crystal	symmetry	system	method	remark	quadrupole coupling constant C_Q(²⁷Al) [MHz]	η_Q	spin-up minus spin-down electron count in the atom's Voronoi cell [electrons]	integrated s spin density inside the atomic PAW sphere [electrons]	p-projected spin magnetization within the atom's PAW sphere [electrons]	d-projected spin magnetization within the atom's PAW sphere [electrons]
wurtzite AlN	P63mc	Ge on Al's site next to a vacancy of N, charge -1, spin 1/2, about Cs symmetry, nucleus: Al with 3 N at 1.92 to 1.96 Å, 2.77 Å from the atom with the most spin, mean of 2 alike	HSE06 hybrid DFT	this charge is never the stable one	5.75	0.59	0.177	0.034	0.040	0.005